Calculated properties

chalcopyrite CdSnAs2
functional: MACE-MPA-0 (machine-learned potential)
volume: 29.4 Å³/atom

SnWO5 (Pm), -2.4% uniaxial strain along [001]
functional: DFT (PBE)
a-axis length: 3.843 Å
lattice parameter b: 3.799 Å
cell length c: 6.672 Å
crystallographic density Dx: 6.565 g/cm^3
average nearest-neighbour interatomic distance: 1.908 Å
minimum first-shell coordination distance d_min of W: 1.811 Å